Simulation summary

## CuAu-I Ga0.5Al0.5As, Si_{As} defect, 1 in 16
RPBE results
calculated widest gap near the Fermi level: 1.222 eV
calculated gap between filled and empty levels: 0.000 eV